Formula; Symmetry; Case; Theory; Remark; Result
α-LiH2N; I-4; neutral Li vacancy (4-fold site), 32-atom cell, from the pure elements; r2SCAN+D3(BJ); doubtful: it includes the strain energy of another functional's geometry; E_form 4.03 eV
monoclinic SnAlY2Si2; C2/m, no. 12; (010)-oriented surface, thickness t = 4.2 Å; PBEsol; -; workfunction 3.35 eV